DFT results

[PBEsol ΔSCF on r²SCAN+rVV10 geometries] HfO2(001) (monoclinic, clean surface), surface Hf atom (bonded to 5 O and H, and to C of the adsorbate; 0.8 Å below the adsorbate-free surface's top heavy atom) beside intact adsorbed AlEt3, coverage 0.95 × 10¹⁴ cm⁻² (remark: its lab check passed, but had no case like this; the surface is metastable, as it has a lower form; its calibration, in a metal, may not carry over; at best metastable, as a reacted form is lower; less sure for a transition metal in a compound): Hf 4f7/2 BE (vs. E_vac of the adsorbate-free surface, one-point calibration to experiment) = 21.81 eV